{"compound": "ordered In0.75Ga0.25P0.25As0.75", "space_group": "#156", "system": "(11-20)-oriented surface, t_film = 8.4 Å", "method": "HISS", "remark": "doubtful: it includes the strain energy of another functional's geometry", "γ_surf [J/m2]": 0.56}